| Compound | Space group | Theory | Volume [Å^3/atom] |
|---|---|---|---|
| Au2Pb3 | P63/mmc | r2SCAN meta-GGA | 27 |